{"formula": "Sc solute atom at the Σ9 (221) symmetric tilt grain boundary about the [11̄0] axis in body-centred cubic Mo", "case": "A = 0.89 nm² per solute", "xc": "RPBE", "remark": "only its sign in r2SCAN was checked against measurements", "Rice-Wang embrittlement energy per solute atom, signed negative for embrittlers and positive for cohesion enhancers, solute not redistributed after cleavage [eV]": 0.05}
{"formula": "Be at the coincidence-site-lattice interface Cu(111)/bcc Ta(110)", "case": "interfacial solute density of one atom per 0.78 nm², 14:10 surface cells in coincidence at 10.2°, tantalum layer strained by 3.1% and -2.7%", "xc": "RPBE", "remark": "the same calculation in r2SCAN missed its lab check; an idealized interface, with no sites tried inside the Ta; the conductor would break within itself first", "Rice-Wang strengthening energy per solute atom (positive = strengthening, negative = embrittling), solute remaining on the Cu surface [eV]": 0.22}
{"formula": "substitutional Ti at the Al site of the Σ5 (210)[001] symmetric tilt grain boundary in CsCl-type NiAl", "case": "A = 0.73 nm² per solute", "xc": "DFT (r2SCAN)", "remark": "not checked against measurements; the host has moments that may be an artifact", "Rice-Wang strengthening energy per solute atom (positive = strengthening, negative = embrittling), solute in its most stable site on either fracture surface [eV]": 0.55, "work of separation with solute minus that without, per area (solute at the most stable site of either fracture surface) [J m⁻²]": 0.12, "free-surface segregation energy ΔE_seg^FS in NiAl, relative to the solute on a substitutional bulk site, for the most stable site on either fracture surface (negative = segregation favored) [eV]": -0.12}
{"formula": "interfacial Zn in the Cu(111)/SiO₂(0001) coincidence interface (crystalline SiO₂, α-quartz structure, O-terminated)", "case": "1 solute per 0.66 nm², 4:1 surface unit cell match, twist angle 0°, SiO₂ strain 2.8% and 2.8%", "xc": "DFT (r2SCAN)", "remark": "this method missed its lab check; an idealized interface, with no sites tried inside the SiO2; the conductor would break within itself first; the bare oxygen-rich face may have a lower form", "Rice-Wang strengthening energy per solute atom (positive = strengthening, negative = embrittling), solute remaining on the Cu surface [eV]": 0.04, "change in the Griffith work of interfacial separation due to the solute (solute on the Cu fracture surface) [J m⁻²]": 0.01}
{"formula": "cobalt at the coincidence-lattice interface of iridium (111) with the nitrogen-terminated (0001) face of WC-type TaN", "case": "1 solute per 1.02 nm², 16:13 surface unit cell match, twist angle 13.9°, TaN strain 2.7% and 2.7%", "xc": "DFT (r2SCAN)", "remark": "this method missed its lab check; an idealized interface, with no sites tried inside the TaN; the fracture surfaces are metastable", "Rice-Wang strengthening energy per solute atom (positive = strengthening, negative = embrittling), solute remaining on the Ir surface [eV]": -0.98, "change in the Griffith work of interfacial separation due to the solute (solute on the Ir fracture surface) [J m⁻²]": -0.15}
{"formula": "titanium substituting for molybdenum at the (211) twin boundary in C11b MoSi₂", "case": "A = 0.85 nm² per solute", "xc": "DFT (PBEsol)", "remark": "not checked against measurements", "Rice-Wang strengthening energy per solute atom (positive = strengthening, negative = embrittling), solute in its most stable site on either fracture surface [eV]": -0.23}
{"formula": "Ag substituting for Cu at the (211) twin boundary in θ-CuAl2", "case": "one solute atom per 0.74 nm²", "xc": "RPBE", "remark": "not checked against measurements", "Rice-Wang strengthening energy per solute atom (positive = strengthening, negative = embrittling), solute in its most stable site on either fracture surface [eV]": -0.64}
{"formula": "Mn substituting for Al at the coincidence interface of RuAl(110) with Ta-terminated WC-type TaN(0001)", "case": "one solute atom per 1.51 nm², matched at 6:10 surface cells, rotated by 24.7°, TaN strained by 1.6% and -0.5%", "xc": "DFT (r2SCAN)", "remark": "this method missed its lab check; an idealized interface, with no sites tried inside the TaN; the host has moments that may be an artifact; the conductor would break within itself first", "Rice-Wang strengthening energy per solute atom (positive = strengthening, negative = embrittling), solute remaining on the RuAl surface [eV]": -0.01, "W_sep(segregated) − W_sep(clean) per unit area, solute on the RuAl fracture surface [J m⁻²]": 0.00}